{"formula": "hydroxylated wurtzite ZnO(0001), with 5.6 bridging OH per nm²", "case": "Si atom (in C3H9Si; bonded to 3 C, and to O of the surface) of reacted SiHMe3 (split into C3H9Si (on O) and H (on Zn)), coverage 0.92 per nm²", "xc": "HSE06 ΔSCF on r2SCAN+rVV10 geometries", "remark": "its lab check passed, but had no case like this; the slab has an unscreened polarization field; the slab's own field lowers the top's lines by roughly 0.2 eV against the substrate's; other products may be lower", "E_B(Si 2p3/2) (adsorbate-free surface E_vac = 0, calibrated to one experimental line) [eV]": 103.42}
{"formula": "β-Si3N4(0001) with 6.0 NH2 and 6.0 NH per nm²", "case": "O atom (in C3NiO3; bonded to C; one of 3 alike) of the adsorbed product of the step Ni(CO)4 → Ni(CO)3* + CO, coverage 0.67 per nm²", "xc": "r2SCAN on r2SCAN+rVV10 geometries", "remark": "the product may have lower forms", "O Bader charge (ground state) [e]": -1.18, "spread of the O 1s initial-state shifts across like atoms (highest minus lowest) [eV]": 0.17}
{"formula": "amorphous Ga-Zn mixed oxide with a molar Ga-to-Zn ratio of 2:1", "case": "O atom (bonded to 2 Ga and 1 Zn; 3.28 Å from the defect) at an O vacancy holding two H (charge 0; as two H on metals; the missing O was bonded to 2 Ga and 1 Zn; nearest metals Ga at 1.7 Å, Zn at 1.8 Å, Ga at 2.1 Å, Ga at 3.0 Å and Ga at 3.3 Å)", "xc": "r2SCAN", "remark": "such values missed their lab check; a learned potential made the glass", "¹⁷O quadrupolar coupling constant C_Q [MHz]": -4.39, "asymmetry parameter η of the electric field gradient tensor": 0.71}
{"formula": "Si-I", "case": "sulfur-platinum pair (S_Si–Pt_Si), overall spin moment 0 μB when the defect charge is +2, 1 μB when it is +1", "xc": "HISS", "remark": "such values missed their lab check", "PL FWHM (0 K, electron capture, initial charge +2) [eV]": 0.13, "emission linewidth at 0 K for hole capture by the +1 charge state [eV]": 0.13}